Q: What does HSE06 ΔSCF on r2SCAN+rVV10 geometries give for a C atom (bonded to 2 H, O and C; one of 3 alike) of intact adsorbed (3-aminopropyl)triethoxysilane on dried amorphous SiO2, with strained, exposed Si and 1.4 free OH per nm² (coverage 0.69 per nm²) (remark: its lab check passed, but had no case like this; one small patch, and a learned potential made the glass; the surface is metastable, as it has a lower form)?
A: The core-level C 1s binding energy (from the vacuum level of the adsorbate-free surface, calibrated to one measured line) is 292.68 eV.